Calculated properties

We ran r²SCAN on a (001)-oriented tetragonal Zn3Pd2Ni surface in P4/mmm, tetragonal (terminated by Zn over Ni) and found that its work function φ is 3.69 eV. When a (100)-oriented orthorhombic In2PdSr surface in Cmcm, orthorhombic (terminated by In2PdSr over In2PdSr) is calculated with r²SCAN, the work function φ is 3.56 eV.